First-principles data

Task: estimate the TASK result for trigonal Sc2O2S (space group No. 164) (biaxially strained by +1.5% in the (0001) plane).
Answer: computed energy band gap 3.1 eV

Q: What does vdW-DF-C09 give for trigonal TiCs2F6 (space group No. 164)?
A: The computed minimum direct band gap is 5.022 eV.

Task: estimate the HSE12 result for monoclinic BiSbTe (space group No. 12) (P = 1 GPa).
Answer: computed energy band gap 0.0 eV

Q: What does HSE06 give for half-Heusler ZrNiGe (space group F-43m) (+3% biaxial strain in the (001) plane, other dimensions held)?
A: The computed minimum direct band gap is 1.336 eV, the strain energy is 30.67 meV per atom and the average in-plane normal stress (+ tensile, − compressive) is 9.257 GPa.

Task: estimate the r2SCAN result for tetragonal K2Mg2AsBi (space group No. 99).
Answer: formation enthalpy -0.7 eV/atom

Task: estimate the HSE03 result for HfMoSi2C4 (space group P3m1) (+2% biaxial strain in the (0001) plane).
Answer: computed energy band gap 0.0 eV

Q: What does PBEsol give for monoclinic Al2PdCuTa2 (space group No. 12) (remark: without LO-TO splitting)?
A: The maximum zone-center phonon frequency (no LO-TO splitting) is 498 cm⁻¹.

Task: estimate the r²SCAN+rVV10 result for cubic MnZrF6 (space group Fm-3m).
Answer: computed energy band gap 3.4 eV

Task: estimate the vdW-DF3-opt1 result for orthorhombic CdMgSSe (space group No. 25).
Answer: formation enthalpy -1.0 eV/atom

Q: What does PET-OMAD-S (machine-learned potential) give for monoclinic Al3InN3As (space group No. 6) (P = 4 GPa)?
A: The lowest ω_opt(Γ) (< 0 if imaginary) is 79.89 cm⁻¹.

Task: estimate the r2SCAN result for orthorhombic Ni2PtMo (space group No. 25) (remark: doubtful: the k-mesh, or the interpolation on it, may be too coarse).
Answer: intrinsic resistivity at 300 K 16 μΩ·cm

Task: estimate the PET-MAD-S 1.6 (machine-learned potential) result for monoclinic Hf3Sr2S8 (space group No. 12).
Answer: formation enthalpy -2.0 eV/atom